Computed values

Q: What does transition-state theory on HSE06-D3(BJ)//r²SCAN+rVV10 with a ωB97M-V cluster correction give for the reaction O-Ti(C5H5)(NMe2)2* + NH3 → O-Ti(C5H5)(NH2)(NMe2)* + HNMe2 (co-reactant's ligand exchange; following O-H* + TiCp(NMe2)3 → O-Ti(C5H5)(NMe2)2* + HNMe2; the grafted Ti is bonded to one O of the surface) on α-cristobalite SiO2(101) surface with 4.9 single silanol groups/nm² (A_cell = 1.63 nm²) (remark: r2SCAN+rVV10 missed its lab check on barriers; a higher saddle may lie on the way)?
A: The log10 of the rate of crossing the barrier in s⁻¹ (from the gas at 1 Torr, per free site, 100 °C) is -3.7, the log10 of the rate of crossing the barrier in s⁻¹ (from the gas at 1 Torr, per free site, 200 °C) is -2.7, the log10 of the rate of crossing the barrier in s⁻¹ (from the gas at 1 Torr, per free site, 300 °C) is -2.0, the log10 of the rate of crossing the barrier in s⁻¹ (from the gas at 1 Torr, per free site, 400 °C) is -1.5, the log10 of the rate constant of crossing the barrier in s⁻¹ (from the adsorbed state, 100 °C) is -2.4 and the log10 of the rate constant of crossing the barrier in s⁻¹ (from the adsorbed state, 200 °C) is 0.4.

Task: estimate the transition-state theory on HSE06-D3(BJ)//r²SCAN+rVV10 result for the etch step ClF3(g) → ClF (near the surface, with no covalent bond to it) + F (held as an anion, near the surface but with no covalent bond to it) + F (on the site's own Si), with the surface's Si-Si parted (the first reaction of ClF3 near the Si-Si dimer bond of (*Si)2(*SiCl)SiCl) on Si(100)(2×1) with two Cl atoms per dimer (one on each Si) (A_cell = 1.18 nm²) (remark: r2SCAN+rVV10 missed its lab check on barriers; a spin crossing wasn't calculated; another bond may react more easily; the path was followed in a higher electronic state).
Answer: log10 of the rate of crossing the barrier in s⁻¹ (from the gas at 1 Torr, per free site, 25 °C) -4.9, log10 of the rate of crossing the barrier in s⁻¹ (from the gas at 1 Torr, per free site, 250 °C) -2.1 and log10 of the rate of crossing the barrier in s⁻¹ (from the gas at 1 Torr, per free site, 600 °C) -0.5

Task: estimate the transition-state theory on RPBE//r²SCAN+rVV10 result for the reaction Ge-H* + ZnEt2 → Ge-ZnEt* + C2H6 (ligand exchange on a hydrogen-ended surface) on Ge(111) whose outermost Ge atoms each hold one H (in-plane supercell area 1.25 nm²) (remark: not checked against measurements).
Answer: log10 of the rate of crossing the barrier in s⁻¹ (from the gas at 1 Torr, per free site, 100 °C) -18.4, log10 of the rate of crossing the barrier in s⁻¹ (from the gas at 1 Torr, per free site, 200 °C) -14.3, log10 of the rate of crossing the barrier in s⁻¹ (from the gas at 1 Torr, per free site, 300 °C) -11.6 and log10 of the rate of crossing the barrier in s⁻¹ (from the gas at 1 Torr, per free site, 400 °C) -9.7

Q: What does transition-state theory on ωB97M-V//r²SCAN+rVV10 give for the reaction N2H4 → NHNH2* + H* (dissociative adsorption) on uncovered GaAs(110) surface (in-plane supercell area 1.35 nm²) (remark: r2SCAN+rVV10 missed its lab check on barriers)?
A: The log10 of the rate of crossing the barrier in s⁻¹ (from the gas at 1 Torr, per free site, 400 °C) is -3.5, the log10 of the rate constant of crossing the barrier in s⁻¹ (from the adsorbed state, 100 °C) is -13.5, the log10 of the rate constant of crossing the barrier in s⁻¹ (from the adsorbed state, 200 °C) is -8.2, the log10 of the rate constant of crossing the barrier in s⁻¹ (from the adsorbed state, 300 °C) is -4.7 and the log10 of the rate constant of crossing the barrier in s⁻¹ (from the adsorbed state, 400 °C) is -2.2.

Q: What does transition-state theory on rev-vdW-DF2//r²SCAN+rVV10 give for the reaction Ga(CH3)3(g) + H* → Ga(CH3)2* + CH4(g) (exchange with a surface group; the molecule's C atom bonds to the surface group's H atom, and the rest of the molecule stays on the surface) at a surface In atom on InN(0001) surface with hydrogen adatoms (θ(H) = 3/4, in-plane cell area 1.30 nm²) (remark: not checked against measurements; the barrier may be largely the molecule's release from another site)?
A: The log10 of the rate of crossing the barrier in s⁻¹ (from the gas at 1 Torr, per free site, 400 °C) is -3.1, the log10 of the rate of crossing the barrier in s⁻¹ (from the gas at 1 Torr, per free site, 550 °C) is -2.5, the log10 of the rate of crossing the barrier in s⁻¹ (from the gas at 1 Torr, per free site, 700 °C) is -2.2, the log10 of the rate constant of crossing the barrier in s⁻¹ (from the adsorbed state, 400 °C) is 3.5, the log10 of the rate constant of crossing the barrier in s⁻¹ (from the adsorbed state, 550 °C) is 5.0 and the log10 of the rate constant of crossing the barrier in s⁻¹ (from the adsorbed state, 700 °C) is 6.1.

Task: estimate the transition-state theory on HSE06-D3(BJ)//r²SCAN+rVV10 result for the etch step Cl2(g) → Cl (on a further Ge) + Cl (on a further Si), with the surface's Ge-Si parted (the first reaction of Cl2 near the Si-Ge dimer bond of (*GeH)(*Si)2SiH) on (2×1) Si0.5Ge0.5(100) with one hydrogen atom chemisorbed on each atom of the surface dimers (at a site with one Si that starts bonded to H at 1.49, Si at 2.35, Si at 2.36 and Ge at 2.46 Å, 1.22 nm² cell) (remark: r2SCAN+rVV10 missed its lab check on barriers; a lower path may exist; another bond may react more easily; one random arrangement of the alloy).
Answer: log10 of the rate of crossing the barrier in s⁻¹ (from the gas at 1 Torr, per free site, 25 °C) -3.1, log10 of the rate of crossing the barrier in s⁻¹ (from the gas at 1 Torr, per free site, 250 °C) -0.8, log10 of the rate of crossing the barrier in s⁻¹ (from the gas at 1 Torr, per free site, 600 °C) 0.6, log10 of the rate constant of crossing the barrier in s⁻¹ (from the adsorbed state, 25 °C) 2.9, log10 of the rate constant of crossing the barrier in s⁻¹ (from the adsorbed state, 250 °C) 6.7 and log10 of the rate constant of crossing the barrier in s⁻¹ (from the adsorbed state, 600 °C) 8.7

Task: estimate the transition-state theory on RPBE//r²SCAN+rVV10 result for the reaction N-Ga(NMe2)2* + NH3 → N-Ga(NH2)(NMe2)* + HNMe2 (co-reactant's ligand exchange; following N-H* + Ga(NMe2)3 → N-Ga(NMe2)2* + HNMe2; the grafted Ga is bonded to one NH and one NH2 of the surface) on (10-10)-oriented GaN functionalized with a single NH2 at every surface Ga site and a single H at every surface N site (A_cell = 0.99 nm²) (remark: r2SCAN+rVV10 missed its lab check on barriers; a higher saddle may lie on the way).
Answer: log10 of the rate of crossing the barrier in s⁻¹ (from the gas at 1 Torr, per free site, 100 °C) -3.2, log10 of the rate of crossing the barrier in s⁻¹ (from the gas at 1 Torr, per free site, 200 °C) -2.1, log10 of the rate of crossing the barrier in s⁻¹ (from the gas at 1 Torr, per free site, 300 °C) -1.3 and log10 of the rate of crossing the barrier in s⁻¹ (from the gas at 1 Torr, per free site, 400 °C) -0.8

Q: What does transition-state theory on HSE06-D3(BJ)//r²SCAN+rVV10 with a ωB97M-V cluster correction give for the etch step (*N)3Si(NH2) + HF(g) → (*N)2SiF(NH2) + *NH (HF breaking the Si-N back bond) on NH2/NH-terminated β-Si3N4(10-10) (4.5 NH2/nm², 4.5 NH/nm²) (A_cell = 1.32 nm²) (remark: r2SCAN+rVV10 missed its lab check on barriers; a higher saddle may lie on the way)?
A: The log10 of the rate of crossing the barrier in s⁻¹ (from the gas at 1 Torr, per free site, 250 °C) is -7.3, the log10 of the rate of crossing the barrier in s⁻¹ (from the gas at 1 Torr, per free site, 600 °C) is -3.3, the log10 of the rate constant of crossing the barrier in s⁻¹ (from the adsorbed state, 25 °C) is -18.5, the log10 of the rate constant of crossing the barrier in s⁻¹ (from the adsorbed state, 250 °C) is -5.0 and the log10 of the rate constant of crossing the barrier in s⁻¹ (from the adsorbed state, 600 °C) is 2.1.

Task: estimate the transition-state theory on r²SCAN+rVV10 result for the reaction In(CH3)3(g) + H* → In(CH3)2* + CH4(g) (exchange with a surface group; the molecule's C atom bonds to the surface group's H atom, and the rest of the molecule stays on the surface) at a surface P atom on InP(001)-(2×2), H-covered (1.39 nm² periodic cell with one H atom on every dimer) (remark: not checked against measurements).
Answer: log10 of the rate of crossing the barrier in s⁻¹ (from the gas at 1 Torr, per free site, 400 °C) 1.1, log10 of the rate of crossing the barrier in s⁻¹ (from the gas at 1 Torr, per free site, 550 °C) 1.0, log10 of the rate of crossing the barrier in s⁻¹ (from the gas at 1 Torr, per free site, 700 °C) 0.9, log10 of the rate constant of crossing the barrier in s⁻¹ (from the adsorbed state, 400 °C) 6.5, log10 of the rate constant of crossing the barrier in s⁻¹ (from the adsorbed state, 550 °C) 7.6 and log10 of the rate constant of crossing the barrier in s⁻¹ (from the adsorbed state, 700 °C) 8.3

Task: estimate the transition-state theory on ωB97M-V//r²SCAN+rVV10 with a CCSD(T) cluster correction result for the reaction H(g) + NH2* → NH* + H2(g) (abstraction by a radical) at a surface C atom on otherwise H-passivated diamond(001)-2×1 (neighbouring C atom carrying H, lateral cell area 1.01 nm²) (remark: r2SCAN+rVV10 missed its lab check on barriers).
Answer: log10 of the rate of crossing the barrier in s⁻¹ (from the gas at 1 Torr, per free site, 700 °C) 3.1, log10 of the rate of crossing the barrier in s⁻¹ (from the gas at 1 Torr, per free site, 900 °C) 3.4 and log10 of the rate of crossing the barrier in s⁻¹ (from the gas at 1 Torr, per free site, 1100 °C) 3.7

Q: What does transition-state theory on r²SCAN+rVV10 give for the etch step *InF3 + HF(g) → *InF3-F + H (on 1 O) (HF splitting its H-F bond) on bixbyite In2O3(111) with a fluorinated surface holding 10.1 F per nm² (at a site with one In that starts bonded to O at 2.09, O at 2.17, O at 2.29, F at 2.11, F at 2.16 and F at 2.24 Å, 1.78 nm² cell) (remark: not checked against measurements; a barrierless path may exist; a higher saddle may lie on the way; a lower path may exist; a surface atom is also pulled from its site; the surface has many forms, and lower ones may exist)?
A: The log10 of the rate of crossing the barrier in s⁻¹ (from the gas at 1 Torr, per free site, 250 °C) is -0.6, the log10 of the rate of crossing the barrier in s⁻¹ (from the gas at 1 Torr, per free site, 600 °C) is 0.7, the log10 of the rate constant of crossing the barrier in s⁻¹ (from the adsorbed state, 25 °C) is -9.0, the log10 of the rate constant of crossing the barrier in s⁻¹ (from the adsorbed state, 250 °C) is 0.5 and the log10 of the rate constant of crossing the barrier in s⁻¹ (from the adsorbed state, 600 °C) is 5.6.

Task: estimate the transition-state theory on ωB97M-V//r²SCAN+rVV10 result for the reaction Zn(CH3)2(g) → ZnCH3* + CH3* (dissociative adsorption; ZnCH3 goes to the Sb atom and CH3 to the In atom) at two bonded surface atoms (bare In and bare Sb) on clean InSb(110) (1.80 nm² cell) (remark: r2SCAN+rVV10 missed its lab check on barriers; a lower path may exist).
Answer: log10 of the rate of crossing the barrier in s⁻¹ (from the gas at 1 Torr, per free site, 300 °C) 2.6, log10 of the rate of crossing the barrier in s⁻¹ (from the gas at 1 Torr, per free site, 400 °C) 2.5, log10 of the rate of crossing the barrier in s⁻¹ (from the gas at 1 Torr, per free site, 500 °C) 2.5, log10 of the rate constant of crossing the barrier in s⁻¹ (from the adsorbed state, 300 °C) 7.1, log10 of the rate constant of crossing the barrier in s⁻¹ (from the adsorbed state, 400 °C) 7.9 and log10 of the rate constant of crossing the barrier in s⁻¹ (from the adsorbed state, 500 °C) 8.5

Q: What does transition-state theory on RPBE//r²SCAN+rVV10 give for the ligand transfer F* + SiCl3(CH3) → Cl* + SiFCl2(CH3), which hands Cl to a top Al atom (originally bonded to 5 F) on fivefold-coordinated site on the α-AlF3 (01-12) surface (1.92 nm² slab cell) (remark: r2SCAN+rVV10 missed its lab check on barriers; this method's largest rise lies between other states)?
A: The log10 of the rate of crossing the barrier in s⁻¹ (from the gas at 1 Torr, per free site, 150 °C) is -9.7, the log10 of the rate of crossing the barrier in s⁻¹ (from the gas at 1 Torr, per free site, 250 °C) is -7.8 and the log10 of the rate of crossing the barrier in s⁻¹ (from the gas at 1 Torr, per free site, 350 °C) is -6.6.